Computed values

Compound; Symmetry; Method; Remark; net magnetization [μB/atom]
SmTe3; Cmcm; r²SCAN+D4; 4f moments left out; 0.00
Al16HoBa7O32; P1; r²SCAN0; "4f moments left out; the magnetic order is undecided"; 0.02
SnNi10P3; P-3m1; r²SCAN; -; 0.00
Sr3Mg8V(PO4)8; P-3; PBE0; the magnetic order is undecided; 0.06
Sn2In6Pd; Amm2; r²SCAN; -; 0.00
elpasolite BiAgCs2Br6; -; optB86b-vdW; -; 0.00
PtV64Si31C32; P-6m2; r²SCAN; -; 0.00
bridgmanite (MgSiO3); Pnma; r²SCAN; -; 0.00
Mo2Y2O7; Fd-3m; r²SCAN; -; 0.36
TlRh2Lu; Fm-3m; r²SCAN; -; 0.00
TaTe4; P4/mcc; r²SCAN; -; 0.00
Zr2SiAs3; P-4m2; r²SCAN; -; 0.00
Ir3TaMg2; Cmmm; r²SCAN; -; 0.00
SnCd8Be7Ge16P32; I-4; HSEsol; -; 0.00
Pt3Tl2; P63/mmc; r²SCAN; -; 0.00
BaPd5Sb2; Immm; r²SCAN; -; 0.00
CaGeF6; Fm-3m; r²SCAN; -; 0.00
PbHf3C2; P63/mmc; r²SCAN; -; 0.00
CuTi4N2; R-3m; r²SCAN; the magnetic order is undecided; 0.05
CuPt5; C2/m; r²SCAN; -; 0.00
Mn5La5O16; P1; r²SCAN; -; 0.69
Hf5NiSb3; P63/mcm; r²SCAN; -; 0.00
Cu2O; P42/mnm; r²SCAN; -; 0.00
NpNa4Se5; I4/m; r²SCAN; the magnetic order is undecided; 0.00